Calculated properties

| Formula | Space group | Case | Functional | Remark | ΔE_sub [eV] |
|---|---|---|---|---|---|
| Nb3S | C2 | Zr substituting for Nb (4-fold site), 1 in 24 | PBEsol | - | -0.42 |
| NpPd2Si2 | No. 139 | zinc dopant on a silicon site, 1 out of 10 | LDA | not the ground state; doubtful: it includes the strain energy of another functional's geometry | 1.25 |